Calculated properties

Q: What does PBE+D3(BJ) give for zinc(II) oxide (ZnO) (P4/nmm, no. 129)?
A: The lowest optical phonon at the zone centre (negative if imaginary) is -200.4 cm⁻¹.